Simulation summary

Crystal, Symmetry, Case, Method, Electronic DOS in a window of about ±0.4 eV centered on the Fermi energy [states/eV per atom], Spin polarization near the Fermi level [%], Total magnetic moment per cell [μB]
delafossite PdCoO2, "R-3m, #166", "Ru-for-Pd substitution, 1/7 substitution", rev-vdW-DF2, 0.447, -11.51, 0.901